Calculated properties

compound & space group & system & theory & remark & BSE absorption cross-section at the first S K-edge peak [Mb] \\
\hline
CuGa$_2$AsS$_2$ & I-4m2, No. 119 & - & the Bethe-Salpeter equation for an X-ray absorption spectrum (on r²SCAN's bands) & - & 0.24 \\
NaLiS & P4/nmm & - & the Bethe-Salpeter equation for an X-ray absorption spectrum (on r²SCAN's bands) & - & 0.25 \\
Nd$_3$CuSiS$_7$ & P6$_3$, No. 173 & - & the Bethe-Salpeter equation for an X-ray absorption spectrum (on r²SCAN's bands) & at one of S's 3 sites & 0.23 \\
AlPSe$_2$S$_2$ & C2, No. 5 & - & the Bethe-Salpeter equation for an X-ray absorption spectrum (on r²SCAN's bands) & - & 0.27 \\
Al2GeS & I-42d & - & the Bethe-Salpeter equation for an X-ray absorption spectrum (on r²SCAN's bands) & - & 0.27 \\
Cu$_2$MgSiS$_4$ & I-42m, No. 121 & - & the Bethe-Salpeter equation for an X-ray absorption spectrum (on r²SCAN's bands) & - & 0.21 \\
CuHg2BS4 & I-4 & - & the Bethe-Salpeter equation for an X-ray absorption spectrum (on r²SCAN's bands) & - & 0.23 \\
Sr$_2$Cu$_2$ZnO$_2$S$_2$ & I4/mmm, No. 139 & - & the Bethe-Salpeter equation for an X-ray absorption spectrum (on r²SCAN's bands) & - & 0.26 \\
AgMg$_2$AlS$_4$ & I-42m, No. 121 & - & the Bethe-Salpeter equation for an X-ray absorption spectrum (on r²SCAN's bands) & - & 0.27 \\
Bi$_2$Sn$_2$S$_5$ & Pnma, No. 62 & element: S & the Bethe-Salpeter equation for an X-ray absorption spectrum (on r²SCAN's bands) & at one of S's 5 sites & 0.32 \\
MgZnSeS & P3m1 & - & the Bethe-Salpeter equation for an X-ray absorption spectrum (on r²SCAN's bands) & - & 0.29 \\
SrBi$_4$S$_7$ & Cm, No. 8 & - & the Bethe-Salpeter equation for an X-ray absorption spectrum (on r²SCAN's bands) & at one of S's 7 sites & 0.32 \\
Ca$_2$Cu$_2$HfS$_5$ & C2/m, No. 12 & - & the Bethe-Salpeter equation for an X-ray absorption spectrum (on r²SCAN's bands) & at one of S's 3 sites & 0.11 \\
NaDyS$_2$ & R-3m, No. 166 & - & the Bethe-Salpeter equation for an X-ray absorption spectrum (on r²SCAN's bands) & - & 0.21 \\
Bi$_3$O$_2$S$_3$ & I4/mmm, No. 139 & element: S, site: S3 & the Bethe-Salpeter equation for an X-ray absorption spectrum (on r²SCAN's bands) & at one of S's 3 sites & 0.30 \\
MgCd$_4$S$_5$ & I-4, No. 82 & - & the Bethe-Salpeter equation for an X-ray absorption spectrum (on r²SCAN's bands) & - & 0.25 \\
Li2S & Fm-3m & - & the Bethe-Salpeter equation for an X-ray absorption spectrum (on r²SCAN's bands) & - & 0.23 \\